Compound, Space group, System, Method, Remark, Result
D019 Fe3Sn, -, "biaxially strained by +2.4% in the (0001) plane, cell otherwise fixed", PBEsol, -, lowest zone-center optical phonon frequency (negative if imaginary) 102.8 cm^-1
Ti2VMoN2, "Imm2, no. 44", -3% uniaxial deformation along [001], PBEsol+DMFT, -, maximum long-time d-shell magnetic moment in the paramagnetic phase 0.371 μ_B; highest instantaneous on-site magnetic moment of the d electrons 1.876 μ_B; m*/m_band 1.277
TiPt6Pd, P4/mmm, -2% biaxial strain in the (001) plane, r²SCAN, -, cell volume per atom 14.8 A^3/atom
SnO, "Pmn21, no. 31", -, rVV10, without LO-TO splitting, highest phonon wavenumber at q = 0 (without LO–TO splitting) 464 cm^-1
Co2NiAl3, "C2/m, no. 12", -, BEEF-vdW, -, N(E) within ~0.2 eV of EF 0.485 states/eV per atom
Cd3BeSeTe3, "R3m, no. 160", -, PBEsol, -, hole effective mass mh* harmonically averaged over directions 0.184 m_e
Ag2PbSiS2Se2, C2, -, PBEsol, -, CBM effective mass 0.60 m_e
Zn2SnSiAs4, "I-42m, no. 121", -, MACE-MPA-0 (machine-learned potential), -, lowest zone-center optical phonon frequency (negative if imaginary) 72.57 cm^-1
Sc2ZnO4, R3m, -, r²SCAN, -, CBM effective mass 0.80 m_e
CdZn4Se4Te, "Imm2, no. 44", -, PET-MAD-S 1.6 (machine-learned potential), -, "lowest zone-center optical phonon frequency (negative if imaginary) 35.28 cm^-1; average κL at 300 K 6.645 W m⁻¹ K⁻¹; isotopically pure lattice thermal conductivity κ_pure at 300 K, averaged over x, y and z 6.865 W m⁻¹ K⁻¹"
rock-salt CdS, "Fm-3m, no. 225", "+1% [110] uniaxial strain, lateral dimensions fixed", PBEsol, -, elastic strain energy 0.767 meV per atom; axial stress under uniaxial loading (tensile positive) 1.286 GPa
Sn4CGe3, "P3m1, no. 156", -, HSE06, -, cell volume per atom 25.3 A^3/atom